Simulation summary

| Compound | Space group | System | Functional | Minimum H-Mo distance [Å] |
|---|---|---|---|---|
| Mo | Im-3m | Mn_Mo + H_i defect complex, 108-site supercell, pair separation 2.80 Å, 2 common host neighbors, H coordinated by 4 Mo | r²SCAN | 1.82 |